Computed values

| Formula | Symmetry | Theory | Remark | Net moment [μB/atom] |
|---|---|---|---|---|
| hexagonal Ag1 Ba2 Pd3 | P6₃/mmc, hexagonal | r2SCAN | - | 0.00 |
| PbF4 | R3m | r2SCAN | - | 0.00 |
| orthorhombic B2 O6 S1 | Ibam, orthorhombic | r²SCAN+rVV10 | - | 0.00 |
| BiTaO4 | P2/c | r2SCAN | - | 0.00 |
| tetragonal H1 Mn2 N1 | P4/mmm, tetragonal | r2SCAN | - | 0.05 |
| tetragonal La1 Se2 Sr1 | P4/nmm, tetragonal | r2SCAN | - | 0.00 |
| orthorhombic magnesium metastannate | Pna2₁, orthorhombic | r2SCAN | - | 0.00 |
| wurtzite gallium antimonide | P6₃mc, hexagonal | HSE06+D3 | - | 0.00 |
| RaSrSb | P4/nmm | r²SCAN+rVV10 | - | 0.00 |
| cubic Cs1 F2 K1 | Fm3̄m, cubic | r²SCAN+rVV10 | - | 0.00 |
| monoclinic O5 Te1 W1 | P2₁, monoclinic | r²SCAN+rVV10 | - | 0.00 |
| monoclinic Cl1 H3 Li4 O3 | P2₁/m, monoclinic | r2SCAN | - | 0.00 |
| monoclinic neodymium tantalate | P2₁/c, monoclinic | PBEsol | 4f moments left out | 0.00 |
| tetragonal B5 Ga3 O32 P8 | P4̄, tetragonal | r2SCAN | - | 0.00 |
| ScMgSn2 | P4/mmm | r2SCAN | - | 0.00 |
| orthorhombic Au3 Zr1 | Pmmn, orthorhombic | r2SCAN | - | 0.00 |